Computed values

r2SCAN predicts that an O atom (bonded to 1 In, 1 Ga and 2 Zn; 2.30 Å from the defect) at an O vacancy (charge +2; the missing O was bonded to 3 Ga and 1 Zn; nearest metals Ga at 2.1 Å, Zn at 2.3 Å, Ga at 2.4 Å, Ga at 2.4 Å and Ga at 3.1 Å) in amorphous InGaZnO4 of low density (5.53 g/cm³) (remark: such values missed their lab check; a learned potential made the glass; the sign means little, as η is near 1) has a ¹⁷O NMR quadrupolar coupling parameter C_Q of -2.09 MHz and a ηQ of 0.97.
harmonic transition-state theory on optB88-vdW//rev-vdW-DF2 gives the reaction MoO2I2* → MoOI2* + O* on Mo(111) (remark: the same calculation in rev-vdW-DF2 missed its lab check on barriers; a bond is so stretched that an adsorbate may be little more than its pieces; a lower minimum than the products' lies just after the saddle; it probably has a faster way to split) a log10(k_rev/s⁻¹) at 300 °C, per site at unit coverages of 8.8.
LAK on r2SCAN geometries gives Fd-3m Ge with [Sb_Ge] = 1.4×10²¹ cm⁻³ (3.12% of lattice sites) (periodic arrangement of neutral dopant atoms, undoped bulk r2SCAN cell dimensions, without spin-orbit coupling, E_CBM evaluated at L) (remark: not checked against measurements) an electron–dopant scattering potential (rms matrix element × cell volume) for states 1.11 Å⁻¹ apart and 0.03 eV from the band edge of 13 eV Å³.
r2SCAN predicts that W diffusing interstitially in hafnium silicate in I4₁/amd (path: the lowest for long-range travel along one line, charge +2) (remark: the supercell may bias an open shell's anisotropy; not checked against measurements) has a minimum eigenvalue of ΔPij = Pij(saddle) − ⟨Pij(ground state)⟩, averaged over orientations, P being the elastic dipole tensor (positive for expansion) of -3.2 eV, a ΔP2 (ΔP1 ≤ ΔP2 ≤ ΔP3), principal values of the saddle-point elastic dipole minus the orientation-averaged ground-state dipole, positive = expansive of 4.1 eV and a largest principal value of the saddle-point elastic dipole tensor relative to the orientationally averaged ground-state dipole tensor (positive for lattice expansion) of 11.3 eV.
harmonic transition-state theory on RPBE//rev-vdW-DF2 predicts that SiCl₃CH₃* → CH₃* + SiCl₃* on Si-terminated IrSi(011) (b < a < c) (remark: only an estimate, as no saddle converged; the reactant is unbound in this method, so this means little) has a log10 of the forward rate constant in s⁻¹ at 200 °C of -4.7, a log10 of the forward rate constant in s⁻¹ at 300 °C of -1.8 and a log10 of the forward rate constant in s⁻¹ at 400 °C of 0.3.
optB88-vdW//rev-vdW-DF2 predicts that the reaction CH3N(C)CH3* → CH3N(C)CH2* + H* on Ru(0001) (remark: not checked against measurements) has a surface reaction energy ΔE, each adsorbate in its own cell of 0.07 eV.
r2SCAN predicts that interstitial K in alpha-quartz SiO2 in P3221 (in its lowest form at each charge) (remark: depends on the cell's size; not checked against measurements) has a lowest of the three principal elastic dipole components, charge +1, Fermi level pinned to the VBM (positive = lattice dilation) of 5.0 eV, an elastic dipole tensor, middle principal component, q = +1, EF at VBM, positive if the defect expands the lattice of 5.3 eV and a highest principal component of the elastic dipole tensor, P_max (charge state +1, Fermi level at the valence band maximum, positive for expansion of the host) of 12.0 eV.
RPBE//rev-vdW-DF2 gives SiH₃Cl on (110)-oriented tetragonal MoSi₂ with a mixed Mo/Si terminating layer (remark: the same calculation in rev-vdW-DF2 missed its lab check on binding energies) a Gibbs adsorption energy within the harmonic approximation at 200 °C and 10 Pa of 0.50 eV, a Gibbs adsorption energy within the harmonic approximation at 300 °C and 10 Pa of 0.74 eV and a Gibbs adsorption energy within the harmonic approximation at 400 °C and 10 Pa of 0.99 eV.